Simulation summary

transition-state theory on ωB97M-V//r2SCAN+rVV10 run on a-HfO2 surface terminated by OH (6.7 nm⁻²), with Ru(PhEt)(Et-chd) anchored through Ru to the O of a surface O-H group whose H has moved to the Et-chd ligand, H2 adsorbed, 10 Pa gas pressure, 1.19 nm² cell (remark: not checked against measurements; one patch of a glass that a learned potential made; the precursor's own reaction is doubtful) finished: log10 θeq of the intact molecule at 250 °C, neglecting reactions = -7.4
transition-state theory on optB88-vdW//r2SCAN+rVV10 run on bare WC(0001), ending in W, Mo(CO)6 adsorbed, 0.88 nm² cell, gas at 10 Pa (remark: not checked against measurements) finished: log10 θeq of the intact molecule at 250 °C, neglecting reactions = 0.0